Calculated properties

We ran ωB97X-D3(BJ) on gaseous RuCl2(CO)4⁺ (doublet, cation of: tetracarbonyldichlororuthenium) and found that its widest C–Ru–Cl angle is 166 degrees and its Cl–Ru–Cl interatomic angle is 65 degrees.